Crystal & Functional & Remark & E$_d$ (hopping, easiest direction) [eV] & Barrier for replacement of a surface-layer atom by the adatom (exchange process) [eV] \\
\hline
a single W adatom on Al(111) with Pd in a quarter of its top layer & RPBE & not checked against measurements; the adatom is metastable, as it's lower once it enters or rearranges the surface; it may sink or react before it hops; the adatom is partly embedded, or the surface buckles under it; functionals disagree on its spin; the added element's arrangement is assumed & 1.198 & 0.019 \\